{"formula": "Cu5Rh2 (110) surface", "sg": "C2/c, monoclinic", "case": "8.3 Å thick layer", "xc": "HSEsol", "N(E) within ~0.2 eV of EF [states/eV per atom]": 0.392}
{"formula": "Cd5Au3", "sg": "C2/c, monoclinic", "case": "point defect Zn_Cd (6-fold site), 1-in-20 replacement", "xc": "HSE", "N(E) within ~0.4 eV of EF [states/eV per atom]": 0.186}
{"formula": "V2WNbS8", "sg": "Pmm2, orthorhombic", "case": "point defect v_S[0] (next to 1 V and 2 W), cell size N_atoms = 24", "xc": "r2SCAN+D3(BJ)", "N(E) within ~0.4 eV of EF [states/eV per atom]": 0.333, "spin polarisation of the electronic states near the Fermi level [%]": -29.10, "cell spin magnetic moment [μ_B]": 5.492, "largest atomic spin magnetic moment [μ_B]": 1.299}
{"formula": "HfCo2Si2", "sg": "I4/mmm, tetragonal", "case": "point defect Ga_Si, 1-in-10 replacement", "xc": "r2SCAN+SOC", "remark": "doubtful: it includes the strain energy of another functional's geometry", "energy of substitution [eV]": 1.16}
{"formula": "ZrHfC (11-20) surface", "sg": "P3m1, trigonal", "case": "6.5 Å thick layer", "xc": "HISS", "remark": "doubtful: it includes the strain energy of another functional's geometry", "surface energy σ [J/m²]": 2.59}
{"formula": "V2W6CN7", "sg": "P3m1", "xc": "rev-vdW-DF2", "N(E) within ~0.4 eV of EF [states/eV per atom]": 0.447}
{"formula": "CuZrGe", "sg": "Pnma, orthorhombic", "xc": "r²SCAN", "formation energy [eV per atom]": -0.64}
{"formula": "Sr2Pt5Ag5", "sg": "Pmmm", "case": "Au substituting for Pt (next to 5 Ag and 3 Pt), 1 in 10", "xc": "DFT-LDA", "N(E) within ~0.4 eV of EF [states/eV per atom]": 0.382}
{"formula": "SrMg3Hf2Zr2Sb8", "sg": "C2/m", "xc": "PET-OMat-S (machine-learned potential)", "V/N [Å3/atom]": 27.0}
{"formula": "CsMo3S3", "sg": "P63/m", "xc": "CAM-B3LYP", "remark": "doubtful: the run may have ended in a false, metastable or unconverged electronic or spin state", "calculated largest energy gap near the Fermi level [eV]": 2.309, "calculated energy gap between occupied and unoccupied states [eV]": 2.309}
{"formula": "Ti4H3F5", "sg": "P-43m", "xc": "SevenNet-0 (machine-learned potential)", "V/N [Å3/atom]": 9.3}
{"formula": "Al4GaInAs6", "sg": "Cm, monoclinic", "xc": "GGA-PBEsol", "harmonic mean of the directional hole effective masses [mₑ]": 0.177, "formation energy referenced to the Imm2 phases of InAl2As3 and GaAl2As3 [meV/atom]": 2.447}
{"formula": "CuCoCa2N2", "sg": "Pmmm, orthorhombic", "xc": "r²SCAN", "calculated largest energy gap near the Fermi level [eV]": 0.450, "calculated energy gap between occupied and unoccupied states [eV]": 0.450}
{"formula": "Al2ZnTi5", "sg": "C2/m, monoclinic", "case": "point defect Cd_Al, 1-in-8 replacement", "xc": "r²SCAN", "a [Å]": 5.672, "cell length b [Å]": 5.671, "lattice parameter c [Å]": 8.537, "mean distance between the dopant and its 12 nearest neighbours [Å]": 2.872, "change in cell volume per atom [%]": 0.949}
{"formula": "Al2GaCuRh2Hf3 (010) surface", "sg": "Amm2, orthorhombic", "case": "12.4 Å thick layer", "xc": "HISS", "calculated bandgap energy [eV]": 0.00}
{"formula": "Mn2Cr3V3", "sg": "Pmmm, orthorhombic", "case": "point defect Sn_Cr (next to 2 Cr and 6 V), 1-in-12 replacement", "xc": "WC", "N(E) within ~0.4 eV of EF [states/eV per atom]": 0.659}
{"formula": "CuInS2", "sg": "R3m", "case": "neutral S vacancy (next to 1 Cu and 3 In), 28-atom cell", "xc": "r²SCAN", "calculated largest energy gap near the Fermi level [eV]": 0.227, "calculated energy gap between occupied and unoccupied states [eV]": 0.000, "measured": "undoped CuInS2 (phase not stated): band gap = 1.45 eV (photocathode material)"}
{"formula": "Ga7P3As4", "sg": "R3", "case": "Cd substituting for Ga (site 3 of 3), 1 in 14", "xc": "r²SCAN", "calculated largest energy gap near the Fermi level [eV]": 1.306, "calculated energy gap between occupied and unoccupied states [eV]": 0.000}
{"formula": "InSc2Y3N6 (010) surface", "sg": "Cmmm, orthorhombic", "case": "21.3 Å thick layer", "xc": "DFT-LDA", "electron affinity χ [eV]": 3.24}
{"formula": "ordered Ge0.75Si0.25", "sg": "P21/m, monoclinic", "xc": "DFT-LDA", "calculated energy gap between occupied and unoccupied states [eV]": 0.028}
{"formula": "Bi2Mn2Ra", "sg": "I4/mmm, tetragonal", "xc": "GGA-PBEsol", "largest atomic spin magnetic moment [μ_B]": 3.865}
{"formula": "ordered InAs0.5Sb0.5", "sg": "I-42d, tetragonal", "case": "point defect S_As, 1-in-8 replacement", "xc": "HSE", "remark": "doubtful: it includes the strain energy of another functional's geometry", "energy of substitution [eV]": 0.31}
{"formula": "In2Ag2Ba", "sg": "P4/nmm, tetragonal", "xc": "r²SCAN", "formation energy [eV per atom]": -0.35}
{"formula": "PtTe5", "sg": "P2/m, monoclinic", "xc": "DFT-LDA", "N(E) within ~0.2 eV of EF [states/eV per atom]": 0.281}
{"formula": "Ga2CaO4", "sg": "Fd-3m, cubic", "case": "point defect V_Ga[0], 28-atom cell, μi = μi(pure element)", "xc": "DFT-LDA", "remark": "doubtful: it includes the strain energy of another functional's geometry", "defect formation enthalpy ΔHf [eV]": 9.61}
{"formula": "ordered Ga0.75Al0.25P0.5Sb0.5 (11-20) surface", "sg": "R3m, rhombohedral", "case": "6.1 Å thick layer", "xc": "GGA-PBEsol", "surface energy σ [J/m²]": 0.63}
{"formula": "Ir9ZrSc2", "sg": "P4/mmm, tetragonal", "case": "point defect V_Ir[0] (site 3 of 4), 24-atom cell, μi = μi(pure element)", "xc": "GGA-PBEsol", "defect formation enthalpy ΔHf [eV]": 2.59}
{"formula": "WNbS3Te", "sg": "Pmm2, orthorhombic", "case": "point defect Al_W (10-fold site), 1-in-4 replacement", "xc": "HSE", "N(E) within ~0.4 eV of EF [states/eV per atom]": 0.260}
{"formula": "Al2GaCa (001) surface", "sg": "Pnma, orthorhombic", "case": "11.3 Å thick layer", "xc": "TM", "remark": "doubtful: it includes the strain energy of another functional's geometry", "surface energy σ [J/m²]": 1.05}
{"formula": "ZnEuSbF (100) surface", "sg": "P4/nmm, tetragonal", "case": "8.5 Å thick layer", "xc": "HSE", "largest atomic spin magnetic moment [μ_B]": 6.855}
{"formula": "YK2SbTe4", "sg": "P2/m, monoclinic", "case": "point defect V_Y[0], cell size N_atoms = 32", "xc": "sX-LDA", "remark": "doubtful", "cell spin magnetic moment [μ_B]": 3}
{"formula": "In6PAs4Sb", "sg": "P3m1", "case": "Pb substituting for In (site 4 of 6), 1 in 18", "xc": "r²SCAN", "remark": "doubtful", "energy of substitution [eV]": 1.21}